We ran r²SCAN on the 119Sn Mössbauer spectrum of BaAu4Sn (#12) and found that its isomer shift against CaSnO3 or SnO2 (Sn) is 2.14 mm/s, its quadrupole splitting (Sn) is -0.50 mm/s, its field gradient Vzz (Sn) is 5.80 ×10²¹ V/m² and its field gradient's asymmetry (Sn) is 0.51.
We ran r²SCAN on the 119Sn Mössbauer spectrum of Pd4Pt4Sn (#139) and found that its isomer shift against CaSnO3 or SnO2 (Sn) is 1.25 mm/s, its quadrupole splitting (Sn) is -0.17 mm/s, its field gradient Vzz (Sn) is 2.06 ×10²¹ V/m² and its field gradient's asymmetry (Sn) is 0.00.
When the 119Sn Mössbauer spectrum of TmCuSn (#194) is calculated with r²SCAN, the isomer shift against CaSnO3 or SnO2 (Sn) is 1.62 mm/s, the quadrupole splitting (Sn) is -0.36 mm/s, the field gradient Vzz (Sn) is 4.34 ×10²¹ V/m² and the field gradient's asymmetry (Sn) is 0.00.
We ran r²SCAN on the 119Sn Mössbauer spectrum of Rh3In2Sn2 (#166) and found that its isomer shift against CaSnO3 or SnO2 (Sn) is 1.53 mm/s, its quadrupole splitting (Sn) is -1.04 mm/s, its field gradient Vzz (Sn) is 12.5 ×10²¹ V/m² and its field gradient's asymmetry (Sn) is 0.00.
We ran r2SCAN+rVV10 on the 119Sn Mössbauer spectrum of Cs2SnIBr5 (#107) and found that its isomer shift against CaSnO3 or SnO2 (Sn) is 1.11 mm/s, its quadrupole splitting (Sn) is 0.12 mm/s, its field gradient Vzz (Sn) is -1.40 ×10²¹ V/m² and its field gradient's asymmetry (Sn) is 0.00.
When the 119Sn Mössbauer spectrum of SnGe4O9 (#5) is calculated with r²SCAN, the isomer shift against CaSnO3 or SnO2 (Sn) is 4.08 mm/s, the quadrupole splitting (Sn) is 1.38 mm/s, the field gradient Vzz (Sn) is -16.2 ×10²¹ V/m² and the field gradient's asymmetry (Sn) is 0.38.
When the 119Sn Mössbauer spectrum of TiFeRuSn (F-43m) is calculated with r²SCAN, the isomer shift against CaSnO3 or SnO2 (Sn) is 1.19 mm/s, the quadrupole splitting (Sn) is 0.01 mm/s, the field gradient Vzz (Sn) is -0.156 ×10²¹ V/m² and the field gradient's asymmetry (Sn) is 0.00.
When the 119Sn Mössbauer spectrum of MgSn3 (#221) is calculated with r²SCAN, the isomer shift against CaSnO3 or SnO2 (Sn) is 2.77 mm/s, the quadrupole splitting (Sn) is -0.45 mm/s, the field gradient Vzz (Sn) is 5.44 ×10²¹ V/m² and the field gradient's asymmetry (Sn) is 0.00.